bare iridium (111) facet, etch step CH3Cl(g) → CH3 (on 1 Ir) + Cl (on 3 Ir) (CH3Cl breaking its C-Cl bond), 1.02 nm² surface cell / r2SCAN+rVV10 / Bader charge on the reacting C atom in the transition state -0.10 e / Bader charge on the reacting Cl atom in the transition state -0.32 e